Computed values

TaPt8 (I4/mmm), (001) surface, 7.8 Å film; r2SCAN+SOC; work function 5.29 eV
(311) α-Cr surface, 8.9 Å film; r2SCAN+rVV10; E_surf 4.24 J/m^2; vs measured: Cr (Im-3m): mean surface energy = 2.3 J/m² (solid-vapor, at the melting point)
(100) ZrCoPt2 surface (I4/mmm), 5.8 Å film; AM05; net magnetic moment μ 0.35 μB/atom
Mn2BiTe (P-6m2), neutral hydrogen at an interstitial site (H_i), 32-atom cell; DFT (r2SCAN) (remark: doubtful: it relaxed to a cell whose proportions differ from the given one's by over 8%); DOS near E_F (about ±0.4 eV) 0.395 states/eV per atom; spin polarization near E_F 22.42 %; M_tot per cell 69.85 μB; highest spin magnetic moment among all atomic sites 4.436 μB
In3AlAs4 (P3m1), (11-20) surface, 10.5 Å film; DFT-LDA; ionization energy 5.18 eV
Hf3Ni4As4 (Fmm2), neutral hafnium vacancy (VHf) (site 1 of 2), 33-atom cell; LAK; M_tot per cell 2.022 μB; highest spin magnetic moment among all atomic sites 0.559 μB
Sr4Ca4Mg3Ag (P1); DFT (r2SCAN); density ρ 2.398 g/cm3; mean distance to the closest neighbouring atom 3.239 Å; lattice constant a 6.980 Å; b-axis lattice constant 8.046 Å; c lattice constant 9.704 Å; mean interatomic distance between silver and its 8 nearest neighbouring atoms 3.314 Å
ordered In0.5Ga0.5Se (P3m1), neutral selenium vacancy (VSe) (site 4 of 4), 32-atom cell; PBE0@PBE (remark: doubtful); calculated largest gap near E_F 1.309 eV; calculated ε(lowest unoccupied) − ε(highest occupied) 1.309 eV
GaAl5Sb6 (Pmm2), neutral aluminum on the gallium site (AlGa), 48-atom cell; DFT (r2SCAN); average outward displacement of the defect's nearest neighbors 0.010 Å; greatest distance moved by any host atom 0.010 Å
PdNi5Se8 (I-4m2), neutral selenium on the nickel site (SeNi) (6-fold site), 28-atom cell, from the pure elements; DFT (r2SCAN); defect formation energy 2.53 eV
Na2LiRhCl6 (R3), neutral Rh interstitial, 30-atom cell; DFT (PBEsol); calculated largest gap near E_F 0.235 eV; calculated ε(lowest unoccupied) − ε(highest occupied) 0.235 eV
La4PdNi (P4/mcc), (101) surface, 9.5 Å film; DFT (PBEsol); work function 2.82 eV
ordered Cd0.2Zn0.8Te (I-4); hybrid DFT (HSE06); calculated largest gap near E_F 2.043 eV; calculated ε(lowest unoccupied) − ε(highest occupied) 2.043 eV
cubic antiperovskite Na3TeH; DFT (PBEsol); incompressibility 25 GPa
δ′-Ti2N, gold incorporated on the titanium sublattice (AuTi), 1 in 20; DFT (r2SCAN); DOS near E_F (about ±0.4 eV) 0.515 states/eV per atom
MgZrPtAg (F-43m), titanium incorporated on the zirconium sublattice (TiZr), 1 in 8; hybrid DFT (HSE06); DOS near E_F (about ±0.4 eV) 0.531 states/eV per atom
(11-20) ordered SrAuP0.5As0.5 surface (P-6m2), 11.0 Å film; DFT (PBEsol); electron affinity 3.71 eV
HfZrC (P3m1); DFT (r2SCAN); atomic volume 17.0 Å^3/atom
Pb7GaSn (P312); PET-MAD-S 1.6 (machine-learned potential); Hill shear modulus 5.24 GPa; VRH Young's modulus 15.13 GPa; max. Γ phonon freq. (computed cell) 81.39 cm-1; enthalpy of mixing ΔH_mix from the P-31m end members Pb7Sn2 and Pb7Ga2 -1.010 meV/atom; ν_H 0.443; polycrystalline longitudinal sound velocity 2.252 km s⁻¹
ordered In0.25Al0.75P0.5Sb0.5 (P3m1); DFT (PBEsol); Debye temperature derived from elastic moduli 314.6 K
MgAu5As (P4/mmm), silver incorporated on the gold sublattice (AgAu) (10-fold site), 1 in 20; TM (remark: doubtful: it includes the strain energy of another functional's geometry); energy of substitution 0.01 eV
(001) Ta8Au surface (I4/mmm), 6.8 Å film; DFT (PBEsol); DOS near E_F (about ±0.2 eV) 1.138 states/eV per atom
LaRhSn5 (P4/mmm); HISS; DOS near E_F (about ±0.4 eV) 0.378 states/eV per atom
Co3Ni2Ag3 (Cmmm); DFT (PBEsol); formation enthalpy 0.38 eV atom⁻¹
Hf3TaN4 (Pmm2), neutral tantalum vacancy (VTa), 32-atom cell; AM05; DOS near E_F (about ±0.4 eV) 0.275 states/eV per atom
WReS3Se (Cm), sheet, 1 layer; r2SCAN+D3(BJ) (remark: doubtful); work function 4.10 eV
Sc2TiB6 (P-31m), Zr substituting for Sc, 1 in 12; hybrid DFT (HSE06); DOS near E_F (about ±0.4 eV) 0.208 states/eV per atom
Ag4Zn2Al (Cmmm), neutral Ag interstitial, 28-atom cell, from the pure elements; DFT (r2SCAN) (remark: doubtful: it includes the strain energy of another functional's geometry); defect formation energy -0.13 eV
CrIr5 (Amm2), (110) surface, 4.6 Å film; PET-OMat-S (machine-learned potential); E_surf 2.80 J/m^2
HfNb6Mo2, film, in (001) orientation,, about 9 Å thick (on the ordered crystal's own axes), with Ti for the outermost Nb; hybrid DFT (HSE06); calculated bandgap 0.00 eV
ordered Ga0.5Al0.5As0.875Sb0.125 (Cm), neutral aluminum vacancy (VAl) (site 1 of 4), 32-atom cell, from the pure elements; r2SCAN+rVV10 (remark: doubtful: it includes the strain energy of another functional's geometry); defect formation energy 4.08 eV
IrPt4Ni7 (P-3m1); hybrid DFT (HSE06) (remark: doubtful); formation enthalpy -0.25 eV atom⁻¹